Formula; Space group; Case; Functional; Remark; Result
rhombohedral lanthanum aluminate; -; cobalt in an interstitial position (Coᵢ), optimal growth conditions for doping, Co at 0 eV on a chemical-potential scale where the pure element is 0; r2SCAN with HSE06 band edges; "a lower state may be missing; not checked against measurements"; "formation energy with Fermi level at valence band top (charge +3) -1.55 eV; formation energy with Fermi level at valence band top (charge +2) -0.49 eV; formation energy with Fermi level at valence band top (charge +1) 1.53 eV; formation energy with Fermi level at valence band top (charge 0) 5.63 eV; formation energy with Fermi level at valence band top (charge -1) 11.38 eV; formation energy with Fermi level in mid gap 4.19 eV"
rhombohedral bismuth telluride; -; tellurium-site sulfur (STe), 6c site, nearest neighbors 3 Bi + 2 Te, mean bond length 3.36 Å, growth limit giving the lowest formation energy, Δμ(S) = -0.35 eV and Δμ(Te) = 0 eV vs. the elemental phases; r2SCAN+rVV10 with HSE06 band edges; "the defect may not keep this charge in a larger cell; not checked against measurements"; formation energy with Fermi level at valence band top (charge -2) 3.01 eV
ordered Mg₀.₂₅Zn₀.₇₅Se; P-43m, cubic; zinc-site vanadium, ordered phase of the alloy, optimal growth conditions for incorporation, chemical potentials of -0.44 eV (V) and 0 eV (Zn) relative to their elemental references; r2SCAN with HSE06 band edges; not checked against measurements; "formation energy with Fermi level at valence band top (charge +2) -0.34 eV; formation energy with Fermi level at valence band top (charge +1) -0.43 eV; formation energy with Fermi level at valence band top (charge 0) 1.18 eV; formation energy with Fermi level at valence band top (charge -1) 4.39 eV; formation energy with Fermi level in mid gap 0.89 eV"
rhombohedral bismuth selenide; R-3m, rhombohedral; silicon in an interstitial position (Siᵢ), optimal growth conditions for doping, Si at -0.19 eV on a chemical-potential scale where the pure element is 0; r2SCAN+rVV10 with HSE06 band edges; "a lower state may be missing; not checked against measurements"; "formation energy with Fermi level at valence band top (charge +4) -1.29 eV; formation energy with Fermi level at valence band top (charge +2) -0.19 eV; formation energy with Fermi level in mid gap 0.32 eV"
ordered PbZr₀.₅Ti₀.₅O₃; R3m, rhombohedral; zirconium-site lithium (LiZr), atoms exchanged with reservoirs of the pure elements; HSE06; "a lower state may be missing; a hybrid suits this metal reservoir poorly; not checked against measurements"; formation energy with Fermi level at valence band top (charge +3) 7.62 eV
3R-MoS2; R3m; Pt on Mo's site, in the growth that favours it most, with chemical potentials relative to the elements of -1.33 eV for Pt and -2.97 eV for Mo; r2SCAN+rVV10 with HSE06 band edges; not checked against measurements; "formation energy with Fermi level at valence band top (charge +1) 3.21 eV; formation energy with Fermi level at valence band top (charge 0) 3.38 eV; formation energy with Fermi level at valence band top (charge -1) 4.05 eV; formation energy with Fermi level at valence band top (charge -2) 5.32 eV; formation energy with Fermi level at valence band top (charge -3) 7.09 eV; formation energy with Fermi level in mid gap 3.34 eV"
B-Nb2O5; C2/c; Zr on Nb's site, with the pure elements as reservoirs; HSE06; "a hybrid suits this metal reservoir poorly; not checked against measurements"; formation energy with Fermi level at valence band top (charge +1) -0.82 eV
YAG (YAG); Ia-3d, cubic; aluminum-site silver (AgAl), Wyckoff site 16a, coordination number 6 with O ligands, mean distance 1.92 Å, each chemical potential equal to the energy per atom of the pure element; HSE06; not checked against measurements; formation energy with Fermi level at valence band top (charge -2) 16.09 eV
ordered AlSb₀.₇₅As₀.₂₅; P-43m, cubic; carbon in an interstitial position (Cᵢ), chemically ordered alloy, growth conditions giving the lowest formation energy, Δμ(C) = 0 eV with respect to elemental C; r2SCAN+rVV10 with HSE06 band edges; "a lower state may be missing; not checked against measurements"; "formation energy with Fermi level at valence band top (charge +2) 3.56 eV; formation energy with Fermi level at valence band top (charge +1) 3.50 eV; formation energy with Fermi level at valence band top (charge 0) 3.89 eV; formation energy with Fermi level at valence band top (charge -1) 4.86 eV; formation energy with Fermi level at valence band top (charge -2) 5.99 eV; formation energy with Fermi level in mid gap 3.89 eV"
hafnon (hafnium silicate); -; hafnium-site silver (AgHf), under the most favourable growth conditions for the dopant, Δμ_Ag = 0 eV and Δμ_Hf = -9.45 eV relative to the elemental phases; r2SCAN with HSE06 band edges; not checked against measurements; "formation energy with Fermi level at valence band top (charge 0) 5.90 eV; formation energy with Fermi level at valence band top (charge -1) 7.09 eV; formation energy with Fermi level at valence band top (charge -2) 9.15 eV; formation energy with Fermi level at valence band top (charge -3) 13.18 eV; formation energy with Fermi level in mid gap 1.90 eV"
ordered Mg₀.₅Zn₀.₅O; Pmc2₁, orthorhombic; zinc-site scandium (ScZn), ordered phase of the alloy, optimal growth conditions for incorporation, chemical potentials of -4.73 eV (Sc) and 0 eV (Zn) relative to their elemental references; r2SCAN with HSE06 band edges + a hydrogenic model with r2SCAN's band mass; "the host itself is unstable; the chemical potentials are unsure; not checked against measurements"; formation energy with Fermi level at valence band top (charge 0) 1.41 eV